Crystal	Theory	Remark	Area-specific resistance [fΩ m²]	Average electron reflection coefficient, incident from the (12 -11 5) grain [%]	Average electron reflection coefficient, incident from the (16 -3 -5) grain [%]	Landauer conductance divided by cross-sectional area [×10¹⁵ S/m²]
asymmetric 46.4° grain boundary (12 -11 5)/(16 -3 -5) (Σ29) in bcc Mo	r2SCAN + Landauer transport	this method missed its lab check	0.968	53.1	54.5	0.5560